DFT results

[hybrid DFT (HSE06)] In3Ga3AsP5 in Pm: calculated band gap = 1.7 eV
[DFT (PBEsol)] GeRu2 in Pnma, No. 62: density of states within about 0.4 eV of the Fermi level = 0.868 states/eV per atom
[BEEF-vdW] Al5Mn in P-62m, No. 189, neutral V_Al (next to 10 Al and 2 Mn), 36-atom host supercell, Mn-rich regime (remark: doubtful: it includes the strain energy of another functional's geometry): formation energy = 1.2 eV
[rev-vdW-DF2] BiClTe in P63mc, No. 186, ultrathin sheet, 1 monolayer: hole mass (harmonic mean over directions) = 0.431 m_e
[DFT (r2SCAN)] InNiO3 in Pnma, No. 62: volume = 10 Å³ per atom
[hybrid DFT (HSE06)] VTaC2, (100) film, about 13 Å thick: work function = 3.8 eV
[HSE03] AuCa2Pd in P4/mmm, No. 123, Na_Ca, 1-in-16 replacement: density of states within about 0.4 eV of the Fermi level = 0.365 states/eV per atom
[optB88-vdW] In4O8Sn in C2/m, No. 12, neutral V_In (4-fold site), 26-atom host supercell: net spin moment of the cell = 3 μB, largest spin moment on one atom = 0.777 μB
[hybrid DFT (HSE06)] CrIn2MnO6 in P1, No. 1, neutral V_O (site 2 of 6), 30-atom host supercell: mean outward shift of the defect site's first shell of neighbours = -0.009 Å, largest shift of a host atom = 0.138 Å
[TASK] BaO2 in Cmce, No. 64, neutral V_Ba (site 1 of 2), 24-atom host supercell: net spin moment of the cell = 2 μB, largest spin moment on one atom = 0.340 μB
[DFT (r2SCAN)] SrScAgSSe2 in Cmcm: volume = 23 Å³ per atom
[HISS] NbS in P3m1, No. 156, Re_Nb, 1-in-18 replacement: density of states within about 0.4 eV of the Fermi level = 0.488 states/eV per atom
[DFT (PBEsol)] TiTaCo3Cu in R3m, neutral Ti-on-Ta antisite, 24-atom cell, from the pure elements: formation energy = -0.2 eV
[HISS] (10-10)-oriented CdMgSe3Zn surface in P63mc, No. 186, 10.8 Å thick film: ionization energy = 6.6 eV
[DFT (r2SCAN)] InAlAsSb in Pmmn, (100) surface, 12.5 Å film (remark: doubtful): density of states within about 0.2 eV of the Fermi level = 0.296 states/eV per atom
[DFT (PBEsol)] KNaCd2Sb2 in P-3m1, (11-20) surface, 9.6 Å film: electron affinity = 3.1 eV
[DFT (PBEsol)] body-centered cubic Nb, Ba_Nb, 6.25% Ba-doped: density of states within about 0.4 eV of the Fermi level = 1.287 states/eV per atom
[r²SCAN+SOC] (100)-oriented C5Ta3V2 surface in C2/m, No. 12, 13.3 Å thick film: calculated band gap = 0.0 eV
[PET-MAD-S 1.6 (machine-learned potential)] MgScZr2 in P4mm, (110) surface, 6.7 Å film: surface energy = 1.3 J/m²
[HSE12s] (010)-oriented PbSSeSn surface in P21/m, No. 11, 6.3 Å thick film: electron affinity = 3.8 eV
[r²SCAN+SOC] GaIrTiZn in F-43m, No. 216: hole mass (harmonic mean over directions) = 0.553 m_e
[DFT (PBEsol)] AlMn3V2 in P4/mmm, No. 123: volume = 12 Å³ per atom
[DFT (PBEsol)] SrCaPd4Sn2 in P-6m2, Sb substituting for Sn, 1 in 8 (remark: doubtful: the cell isn't fully relaxed): substitution energy = -0.1 eV
[DFT (PBEsol)] BN2Ti4 in Cmcm, No. 63, C_B, 1-in-6 replacement: density of states within about 0.4 eV of the Fermi level = 0.459 states/eV per atom